Q: What does r²SCAN+rVV10 give for the band of the bend of CH bonded to two C and Hf (the 5th highest in wavenumber of 6 such; 2 modes per cell) at the reacting site after the step O-H* + (O)2Hf(C5H5)(NMe2)* → (O)3Hf(C5H5)* + HNMe2 (earlier: HfCp(NMe2)3 binds at O-H and loses NMe2 as HNMe2, then the grafted group loses NMe2 as HNMe2 to another O-H) on a-SiO2 surface at a coverage of 4.1 OH/nm² (cell area 1.5 nm²) (remark: not checked against measurements; one small patch, and a learned potential made the glass; the product may have lower forms)?
A: The absolute IR intensity A per cell (E-field perpendicular to the surface) is 13 km/mol.